DFT results

[DFT-PBEsol] HgPbF6 (R-3), on the lattice of HgSnF6: wavenumber of the lowest-lying optical phonon at the Brillouin zone centre (negative if imaginary) = 72.61 1/cm
[PBEsol+D3(BJ)] RbTlS₂ (P6̄m2): volume per atom = 29 Å^3/atom
[B3LYP+SOC] cadmium oxide (R3m), under uniaxial strain of +2% in the [0001] direction, other dimensions fixed: computed band gap Eg = 1.3 eV [lab value: unstrained CdO (Fm-3m): optical gap 2.3 eV (direct)]
[PET-OMAD-S+D3(BJ) (machine-learned potential)] Ti₂Sn₃S₇Se₃ (P3m1), under uniaxial strain of +1.5% in the [112̄0] direction, other dimensions fixed: E_strained − E_unstrained = 1.920 meV atom⁻¹, uniaxial stress σ (positive in tension) = 1.954 GPa